Computed values

With HSE, we obtain for •Ge(Ge)_3 with added OH near the interface between SiO2 and Ge(001) (z = 1.0 Å into Ge, with z = 0 at interface 2) (remark: one site in one model; the site was built around H, so may be tight; a lower structure may be missing; its depth differs with its charge; not checked against measurements) a passivation energy relative to molecular O2 and H2, EF at Ge mid-gap, negative when exothermic of -2.76 eV and a ΔE_rxn for passivation (H2O in, 1/2 H2 out, EF at Ge midgap, neg. = exothermic) of -0.14 eV.
Calculations on a Ga dangling bond (backed by three N) with added OH near the interface of SiO2 on the polar faces of GaN (0.6 Å into the GaN from interface 1, the Ga face, (0001), of GaN against SiO2) with r²SCAN (remark: one site in one model; the site was built around H, so may be tight; a lower structure may be missing; the passivant also bonds to other atoms; not checked against measurements) yield a reaction energy for passivation exchanging atoms with gas-phase O2 and H2, Fermi level at mid-gap of GaN, exothermic negative of -3.16 eV and a defect passivation reaction energy from H2O evolving 1/2 H2, exothermic negative, EF at midgap of GaN of -0.68 eV.
With HSE, we obtain for a C dangling bond (backed by three Si) with added OH near the interface of Al2O3 on 4H-SiC(0001) (in the 4H-SiC, 1.1 Å away from interface 2 with Al2O3, C face (000-1)) (remark: one site in one model; the site was built around H, so may be tight; a lower structure may be missing; the passivant also bonds to other atoms; its depth differs with its charge; not checked against measurements) a passivation reaction energy (negative if exothermic) exchanging atoms with O2 molecules and H2 molecules (Fermi level at mid-gap of 4H-SiC) of -2.05 eV and a passivation ΔE (exothermic negative) for reaction with H2O giving off 1/2 H2, Fermi level at gap center of 4H-SiC of 0.56 eV.